compound  system  theory  remark  result
bare W(110)  reaction HfCp(NMe2)3 → C11H22HfN3* + H* (by C-H scission; HfCp(NMe2)3 = (cyclopentadienyl)tris(dimethylamido)hafnium) at a full inhibitor layer of butanoic acid (bound by nPrCOOH → C4H7O* + O* + ½ H2; 4.0 per nm²), less one molecule per cell,, 1.48 nm² cell, gas at 10 Pa  transition-state theory on rev-vdW-DF2//r2SCAN+rVV10  not checked against measurements; with estimated vibrations  kB T² d ln k/dT for the reaction from the adsorbed state at 250 °C 0.91 eV; log k (base 10, k in s⁻¹) for the surface reaction from the adsorbed state at 250 °C 4.3; log10 of the reverse rate constant in s⁻¹ at 250 °C 5.0; log10 γ (γ = reaction probability per collision) at 250 °C -5.5
α-cristobalite SiO2(101) surface with 4.9 Si-H groups per nm²  reaction Si-H* + MoOCl4 → Si-Cl* + MoHOCl3, 1.63 nm² cell, gas at 10 Pa  transition-state theory on r2SCAN+rVV10  this method missed its lab check on sticking probabilities  kB T² d ln k/dT for the reaction from the adsorbed state at 250 °C 1.09 eV; log10(ν / s⁻¹) of the reaction out of the adsorbed state at 250 °C 12.2; log k (base 10, k in s⁻¹) for the surface reaction from the adsorbed state at 250 °C 1.6; log10 of the reverse rate constant in s⁻¹ at 250 °C -0.7; log10 γ (γ = reaction probability per collision) at 250 °C -11.3
clean (0001) facet of Ru  reaction Ru(dmbd)(CO)3 → C9H9O3Ru* + H* (by C-H scission; Ru(dmbd)(CO)3 = tricarbonyl(2,3-dimethylbutadiene)ruthenium) at a full inhibitor layer of (dimethylamino)trimethylsilane (bound by SiMe3(NMe2) → SiC5H14N* + ½ H2; 1.9 per nm²), 1.57 nm² cell, gas at 10 Pa  transition-state theory on optB88-vdW//r2SCAN+rVV10  not checked against measurements; the inhibitors move aside, over an unknown barrier; with estimated vibrations  kB T² d ln k/dT for the reaction from the adsorbed state at 250 °C 1.23 eV; log k (base 10, k in s⁻¹) for the surface reaction from the adsorbed state at 250 °C -0.1; log10 of the reverse rate constant in s⁻¹ at 250 °C 5.1; log10 γ (γ = reaction probability per collision) at 250 °C -13.2
fluorine-terminated TiN(111) with fluorine on every site that the next nitrogen layer would occupy  reaction F* + BuSH → SBu* + HF (BuSH = butanethiol), 0.93 nm² cell, gas at 10 Pa  transition-state theory on r2SCAN+rVV10  this method missed its lab check on sticking probabilities  kB T² d ln k/dT for the reaction from the adsorbed state at 250 °C 1.43 eV; log10(ν / s⁻¹) of the reaction out of the adsorbed state at 250 °C 11.1; log k (base 10, k in s⁻¹) for the surface reaction from the adsorbed state at 250 °C -2.7; log10 of the reverse rate constant in s⁻¹ at 250 °C -1.4; log10 γ (γ = reaction probability per collision) at 250 °C -16.1
amorphous Ta2O5 film surface with an areal OH density of 4.7/nm²  reaction O-H* + HfCl4 → O-HfCl3* + HCl at a full inhibitor layer of (dimethylamino)trimethylsilane (bound by SiMe3(NMe2) + H* → SiC3H9* + C2H7N; 3.9 per nm²), less one molecule per cell,, 1.27 nm² cell, gas at 10 Pa  transition-state theory on optB88-vdW//r2SCAN+rVV10  not checked against measurements; one patch of a glass that a learned potential made; the slab has a lower form; with estimated vibrations  kB T² d ln k/dT for the reaction from the adsorbed state at 250 °C 0.90 eV; log k (base 10, k in s⁻¹) for the surface reaction from the adsorbed state at 250 °C 4.4; log10 of the reverse rate constant in s⁻¹ at 250 °C 11.8; log10 γ (γ = reaction probability per collision) at 250 °C -5.4
amorphous HfO2 film surface with an areal OH density of 6.7/nm²  reaction O-H* + Ru(tmm)(CO)3 → O-Ru(CO)3(tmm·H)* (Ru(tmm)(CO)3 = tricarbonyl(trimethylenemethane)ruthenium) at a full inhibitor layer of bis(dimethylamino)dimethylsilane (bound by SiMe2(NMe2)2 + H* → SiC4H12N* + C2H7N; 1.7 per nm²), less one molecule per cell,, 1.19 nm² cell, gas at 10 Pa  transition-state theory on ωB97M-V//r2SCAN+rVV10  not checked against measurements; one patch of a glass that a learned potential made; with estimated vibrations  kB T² d ln k/dT for the reaction from the adsorbed state at 250 °C 1.67 eV; log k (base 10, k in s⁻¹) for the surface reaction from the adsorbed state at 250 °C -4.4; log10 of the reverse rate constant in s⁻¹ at 250 °C 1.9; log10 of forward reaction events per site per second at 250 °C, disregarding the reverse reaction -8.2
amorphous Si3N4 with 4.3 NH2 and 4.3 NH per nm²  reaction N-H* + HfCl4 → N-HfCl3* + HCl at a full inhibitor layer of CF3COOH (bound by CF3COOH + NH2* → C2O2F3* + NH3; 3.4 per nm²), less one molecule per cell,, 1.16 nm² cell, gas at 10 Pa  transition-state theory on r2SCAN+rVV10  not checked against measurements; its edge-sharing tetrahedra may be unusually reactive; one patch of a glass that a learned potential made; the slab has a lower form; with estimated vibrations  kB T² d ln k/dT for the reaction from the adsorbed state at 250 °C 0.88 eV; log10(ν / s⁻¹) of the reaction out of the adsorbed state at 250 °C 13.1; log k (base 10, k in s⁻¹) for the surface reaction from the adsorbed state at 250 °C 4.6; log10 of the reverse rate constant in s⁻¹ at 250 °C 11.3; Ea,des of the gaseous product at 250 °C (Arrhenius) 0.34 eV; base-10 logarithm of the Arrhenius A factor for release of the gaseous product from the surface, in s⁻¹, at 250 °C 15.8
amorphous Al2O3 film surface with an areal OH density of 7.2/nm²  reaction [C2H5S2]* + MoO2Cl2 → Cl* + [C2H5S2]MoO2Cl at a full inhibitor layer of 1,2-ethanedithiol (bound by ethanedithiol + OH* → C2H5S2* + H2O; 2.7 per nm²), 1.11 nm² cell, gas at 10 Pa  transition-state theory on HSE06-D3(BJ)//r2SCAN+rVV10  not checked against measurements; an unconfirmed saddle; one patch of a glass that a learned potential made; the slab has a lower form; with estimated vibrations  kB T² d ln k/dT for the reaction from the adsorbed state at 400 °C 0.58 eV; log k (base 10, k in s⁻¹) for the surface reaction from the adsorbed state at 400 °C 8.9; log10 γ (γ = reaction probability per collision) at 400 °C -0.6
clean (111) facet of Cu  reaction MoCl5 → MoCl4* + Cl* at a full inhibitor layer of butylphosphonic acid (bound by BuPO3H2 → PC4H10O3* + ½ H2; 5.4 per nm²), 1.48 nm² cell, gas at 10 Pa  transition-state theory on rev-vdW-DF2//r2SCAN+rVV10  not checked against measurements; a higher saddle may lie on the way; a lower path may exist; from a constrained structure, not a true saddle; the adsorbed precursor is ionized, so this holds only at about one per cell; the inhibitors move aside, over an unknown barrier; the top may be a constrained point on the way into the layer; with estimated vibrations  kB T² d ln k/dT for the reaction from the adsorbed state at 400 °C 3.37 eV; log k (base 10, k in s⁻¹) for the surface reaction from the adsorbed state at 400 °C -12.5; log10 of forward reaction events per site per second at 400 °C, disregarding the reverse reaction -20.7
amorphous TiO2 film surface with an areal OH density of 4.1/nm²  reaction [C6H6N]* + MoO2Cl2 → Cl* + [C6H6N]MoO2Cl at a full inhibitor layer of aniline (bound by aniline + OH* → C6H6N* + H2O; 2.7 per nm²), less one molecule per cell,, 1.46 nm² cell, gas at 10 Pa  transition-state theory on r2SCAN+rVV10  not checked against measurements; a higher saddle may lie on the way; an unconfirmed saddle; one patch of a glass that a learned potential made; with estimated vibrations  kB T² d ln k/dT for the reaction from the adsorbed state at 400 °C 0.69 eV; log10(ν / s⁻¹) of the reaction out of the adsorbed state at 400 °C 13.2; log k (base 10, k in s⁻¹) for the surface reaction from the adsorbed state at 400 °C 8.1; log10 of the reverse rate constant in s⁻¹ at 400 °C 9.3; log10 γ (γ = reaction probability per collision) at 400 °C -0.1